amorphous SiO2 with 4.1 OH per nm², etch step (*O)2SiF2 + HF(g) + iPrOH(g) → (*O)SiF3 + *OH + CH3(CH(CH3)(OH))(g) (HF breaking the Si-O back bond, with iPrOH as the proton's relay; once the site has reacted with 1 HF), at the Si that starts bonded to F at 1.57, F at 1.58, O at 1.60 and O at 1.61 Å, whose 1.61 Å bond breaks, 1.45 nm² cell
functional: HSE06-D3(BJ)//r2SCAN+rVV10 with a CCSD(T) cluster correction
remark: r2SCAN+rVV10 missed its lab check on barriers; one patch of a glass that a learned potential made; one site of one small amorphous model; the surface is metastable, as it has a lower form
activation barrier (from the adsorbed state): 0.55 eV
transition-state energy (relative to the separated reactants): -0.84 eV
reverse barrier (from the adsorbed products): 0.38 eV
overall barrier (largest rise from any state to a later one, desorption included): 0.84 eV

Si(100)-(2×1), with one H on each dimer atom, etch step (*Si)SiF3 + HF(g) + NH3(g) → *SiH + NH3(g) + SiF4(g) (HF breaking the last Si-Si back bond, with NH3 as the proton's relay; once the site has reacted with 2 HF), 1.18 nm² cell
functional: r2SCAN+rVV10
remark: this method missed its lab check on barriers; a higher saddle may lie on the way
activation barrier (from an intermediate): 0.58 eV
transition-state energy (relative to the separated reactants): -0.44 eV
reverse barrier (from the adsorbed products): 1.55 eV
overall barrier (largest rise from any state to a later one, desorption included): 0.58 eV